At the a learned potential, quasi-harmonic to first order, on a structure that the potential relaxed and DFT didn't level, WRe₄OsC₃ in #186 shows an average linear thermal expansion coefficient at 300 K (machine-learning potential) of 3.9 10⁻⁶/K, an average linear CTE (300–1000 K, MLIP) of 4.6 10⁻⁶/K, a MLIP-predicted mode-averaged Gruneisen parameter at T = 300 K of 1.68, an α_V K_T (300 K, ML potential) of 4.73 MPa/K, a linear thermal expansion coefficient along the a axis at 300 K from a machine-learning potential of 3.6 10⁻⁶/K and a linear thermal expansivity parallel to b at T = 300 K (machine-learned force field) of 3.6 10⁻⁶/K. At the a learned potential, quasi-harmonic to first order, on a structure that the potential relaxed and DFT didn't level, In₅Al₇O₁₈ in #162 shows an average linear thermal expansion coefficient at 300 K (machine-learning potential) of 5.1 10⁻⁶/K, an average linear CTE (300–1000 K, MLIP) of 6.8 10⁻⁶/K, a MLIP-predicted mode-averaged Gruneisen parameter at T = 300 K of 1.18, an α_V K_T (300 K, ML potential) of 3.28 MPa/K, a linear thermal expansion coefficient along the a axis at 300 K from a machine-learning potential of 6.0 10⁻⁶/K and a linear thermal expansivity parallel to b at T = 300 K (machine-learned force field) of 6.0 10⁻⁶/K. According to a learned potential, quasi-harmonic to first order, on a structure that the potential relaxed and DFT didn't, zinc silicon nitride in #122 has an average linear thermal expansion coefficient at 300 K (machine-learning potential) of 3.8 10⁻⁶/K, an average linear CTE (300–1000 K, MLIP) of 5.4 10⁻⁶/K, a MLIP-predicted mode-averaged Gruneisen parameter at T = 300 K of 0.96, an α_V K_T (300 K, ML potential) of 2.42 MPa/K, a linear thermal expansion coefficient along the a axis at 300 K from a machine-learning potential of 5.5 10⁻⁶/K and a linear thermal expansivity parallel to b at T = 300 K (machine-learned force field) of 5.5 10⁻⁶/K. At the a learned potential, quasi-harmonic to first order, on a structure that the potential relaxed and DFT didn't level, Hf₃W₂Tc₄Zn in #123 shows an average linear thermal expansion coefficient at 300 K (machine-learning potential) of 6.1 10⁻⁶/K, an average linear CTE (300–1000 K, MLIP) of 6.4 10⁻⁶/K, a MLIP-predicted mode-averaged Gruneisen parameter at T = 300 K of 1.60, an α_V K_T (300 K, ML potential) of 3.80 MPa/K, a linear thermal expansion coefficient along the a axis at 300 K from a machine-learning potential of 5.2 10⁻⁶/K and a linear thermal expansivity parallel to b at T = 300 K (machine-learned force field) of 5.2 10⁻⁶/K.